| Formula | Symmetry | Case | Method | Remark | Result |
|---|---|---|---|---|---|
| Mn-Ir-Ga compound Mn2IrGa | P4/mmm, no. 123 | - | DFT (PBEsol) | not the ground state; doubtful: the average over energy may be far from the value at the Fermi level itself, and can even change the other way | density of states within about 0.4 eV of the Fermi level 0.873 states/eV per atom; spin polarisation near the Fermi level 6.90 % |
| MgCu2O3 | Pmmn | Sb substituting for Mg, 1 in 8 | hybrid DFT (HSE06) | doubtful: the cells may differ in a second way, such as a distortion that only some of them made, so their differences needn't come from the stated change | substitution energy 2.8 eV |